compound; space group; case; method; remark; result
Ti2TaCrC2; P63/mmc, #194; -; GGA-PBE; doubtful: it includes the strain energy of another functional's geometry; formation energy -0.49 eV atom⁻¹
TaNbAsP; Imm2, #44; 1/1 superlattice; GGA-PBEsol; -; DOS near EF (about ±0.4 eV) 0.220 states/eV per atom
MoSTe; -; two-dimensional crystal, parallel bilayer, S-on-Te stacking; HSE; doubtful; E_vac − E_CBM 3.13 eV
PtSe2; -; sheet, two layers, parallel, Se over a deeper Se; HSEsol; -; computed band gap 0.63 eV
1T-TiSeS; -; 1/1 superlattice; LDA; doubtful; DOS near EF (about ±0.4 eV) 0.282 states/eV per atom
silver tantalate; R-3c, #167; -; r²SCAN; -; average electron effective mass 0.47 m_0
ZrVRe; Imma; -; BLYP; -; DOS near EF (about ±0.4 eV) 0.747 states/eV per atom
ScSbSe2Te; -; sheet, two layers, turned 180°, Te over Se; PBE+D3(BJ); doubtful: the smearing may have much effect on the result; valence band maximum below the vacuum level 3.94 eV